compound & space group & method & remark & formation energy referenced to the Pm$\bar{3}$m phases of CaSiO$_{3}$ and CaGeO$_{3}$ [meV atom⁻¹] \\
\hline
ordered CaSi$_{0.5}$Ge$_{0.5}$O$_{3}$ & #225 & DFT (PBEsol) & doubtful: the cell and its end members may not have kept one structure & 1.785 \\